When a (100) thin film of CaAl2Se4 (thickness: approx. 7 Å, indexing: ordered cell, substitution: Te for outermost Se) is calculated with r2SCAN meta-GGA, the electron affinity (EA) is 3.2 eV.

We ran mTASK on La substituting for Hf (site 4 of 4) in Hf4TaSe5Te5 (P3m1) (1 in 12) and found that its near-Fermi-level density of states (DOS, window half-width ≈ 0.4 eV) is 0.202 states/eV per atom.

When the (11-20) surface plane of lead sulfide (P6_3/mmc, hexagonal) (film 6.1 angstroms in thickness) is calculated with DFT-LDA, the γ_surf is 0.7 J/m^2.

In the lab, GaSb (sphalerite, F-43m) shows a density of 5.619 g/cm³. We ran r2SCAN meta-GGA on GaSb (R-3m) and found that its lattice parameter along the a axis is 4.344 Å, its c-axis length is 21.34 Å, its ρ_calc is 5.468 g/cc, its average distance from each atom to its closest neighbor is 2.566 Å and its min. internuclear distance is 2.464 Å.

When neutral hydrogen at an interstitial site in SnClBr (Pnma, orthorhombic) (supercell size: 24 atoms, reference: pure elements) is calculated with rVV10, the formation enthalpy is 2.2 eV.

When a substitutional scandium impurity at the strontium site in Sr2TiTaO6 (Fm-3m, cubic) (substituted fraction x = 1/8) is calculated with r2SCAN meta-GGA (remark: doubtful: the cell's symmetry or starting geometry may have kept it from a lower structure), the near-Fermi-level density of states (DOS, window half-width ≈ 0.4 eV) is 0.379 states/eV per atom.

When a neutral calcium interstitial in CaZn4Si3 (P4/mmm, tetragonal) (32-atom simulation cell) is calculated with HSE03, the near-Fermi-level density of states (DOS, window half-width ≈ 0.4 eV) is 0.177 states/eV per atom.

When Nb2AsP (Imm2) is calculated with PET-OMat-S (machine-learned potential), the isotropic shear modulus μ (Hill approximation) is 94.41 GPa, the polycrystalline Young's modulus (Hill) is 239.4 GPa, the Poisson's ratio (Hill) is 0.268, the polycrystalline longitudinal elastic wave velocity vl is 6.470 km s⁻¹, the isotropic aggregate VS is 3.642 km s⁻¹ and the Debye temperature from elastic constants is 469.0 K.

When BaMnIrAs2 (I-4m2, tetragonal) is calculated with optB86b-vdW+SOC (remark: not the ground state), the magnetization M is 0.5 μB/atom.

When the (111) surface plane of Sc3Ga (Pm-3m, cubic) (film 10.0 angstroms in thickness) is calculated with WC, the work function is 3.2 eV.

When Sc3Zn7Ga2 (C2/m) is calculated with HSEsol, the computed energy band gap is 0.0 eV.

When a neutral vacant sulfur site (next to 1 Ac, 3 Na and 2 Y) in Na2AcYS4 (P2/m, monoclinic) (supercell size: 32 atoms, reference: pure elements) is calculated with AM05 (remark: doubtful: it includes the strain energy of another functional's geometry), the formation enthalpy is 4.5 eV.

When PtNi8 (I4/mmm, tetragonal) is calculated with MEAM (force field), the atomic volume is 11 Å³/atom.

We ran HSE06 hybrid DFT on the (11-20) surface plane of NaLuSe2 (R-3m, rhombohedral) (film 10.0 angstroms in thickness) and found that its ionization potential is 5.2 eV.

We ran r2SCAN+SOC on the (10-11) surface plane of Pt6Ga8Ge (R-3, rhombohedral) (film 11.8 angstroms in thickness) and found that its computed energy band gap is 0.0 eV.

We ran HISS on a (100) film of CaMgSb2 (about 9 Å thick ({100} on the underlying tetragonal axes), with Zn for the outermost Mg) and found that its electron affinity (EA) is 3.9 eV.

When a substitutional lutetium impurity at the titanium site in rock-salt titanium carbide (substituted fraction x = 1/16) is calculated with MS-PBEl, the near-Fermi-level density of states (DOS, window half-width ≈ 0.4 eV) is 0.151 states/eV per atom.

We ran r2SCAN meta-GGA on Cs2RuCl4Br2 (I4/mmm) and found that its max. atomic spin moment ms is 1.435 μ_B.

We ran EAM (force field) on W3Mo2 (Fmmm) and found that its atomic volume is 16 Å³/atom.

When the (100) surface plane of BaZn2InSn (P4/nmm, tetragonal) (film 9.3 angstroms in thickness) is calculated with vdW-DF-C09 (remark: doubtful), the near-Fermi-level density of states (DOS, window half-width ≈ 0.2 eV) is 0.391 states/eV per atom.

We ran DFT (PBEsol) on a neutral Au-on-Zr antisite in Zr3RhNiAuZn3 (P3) (27-atom cell, from the pure elements) and found that its formation enthalpy is 1.6 eV.

We ran DFT (PBEsol) on a substitutional lanthanum impurity at the barium site in barium azide (P2_1/m, monoclinic) (substituted fraction x = 1/4) and found that its substitution energy E_sub is 1.2 eV.

We ran DFT-LDA on a neutral Ta vacancy (site 3 of 3) in Hf2Ta3Mo3C8 (P1) (32-atom cell, from the pure elements) (remark: doubtful: it includes the strain energy of another functional's geometry) and found that its formation enthalpy is 5.1 eV.

We ran r2SCAN+D3(BJ) on the (11-20) surface plane of V4ZnAlC2 (P-6m2, hexagonal) (film 5.8 angstroms in thickness) and found that its near-Fermi-level density of states (DOS, window half-width ≈ 0.2 eV) is 0.742 states/eV per atom.

We ran HSE06 hybrid DFT on Cu substituting for Sn in alpha-PbO2-type SnO2 (Pbcn) (1 in 16) and found that its substitution energy E_sub is 7.0 eV.

We ran r2SCAN meta-GGA on a substitutional niobium impurity at the vanadium site (next to 4 Al and 8 V) in V5Al3 (C2/m, monoclinic) (substituted fraction x = 1/20) and found that its lattice parameter along the a axis is 5.223 Å, its b-axis length is 5.223 Å, its c-axis length is 8.661 Å, its mean dopant–neighbour distance over the 12 closest atoms is 2.765 Å and its change in average atomic volume is 1.236 %.

We ran mBEEF on the (101) surface plane of Ti5WRu4 (P4/mmm, tetragonal) (film 9.0 angstroms in thickness) and found that its near-Fermi-level density of states (DOS, window half-width ≈ 0.2 eV) is 0.592 states/eV per atom.

We ran r2SCAN meta-GGA on the (100) surface plane of vanadium sesquioxide (C2/m, monoclinic) (film 9.9 angstroms in thickness) and found that its near-Fermi-level density of states (DOS, window half-width ≈ 0.2 eV) is 0.487 states/eV per atom.

When Sn2SiTe3S (Cm, monoclinic) is calculated with HSE06 hybrid DFT, the atomic volume is 37 Å³/atom.

When HfTi4C2N3 (C2/m, monoclinic) is calculated with PET-OMAD-S (machine-learned potential), the atomic volume is 10 Å³/atom.

When a substitutional tin impurity at the arsenic site in K2CaMgAs2 (P-4m2, tetragonal) (substituted fraction x = 1/8) is calculated with HSE06 hybrid DFT, the computed energy of the lowest unoccupied state relative to the highest occupied state is 0.733 eV, the net spin magnetisation per cell is 1 μ_B and the max. atomic spin moment ms is 0.313 μ_B.

When the (101) surface plane of U2N2Te (I4/mmm, tetragonal) (film 3.7 angstroms in thickness) is calculated with HSE06 hybrid DFT (remark: doubtful), the computed energy band gap is 1.2 eV.